W2NiIr4Ga (space group I4/mmm) by r²SCAN -> magnetic moment per atom 0.00 μB per atom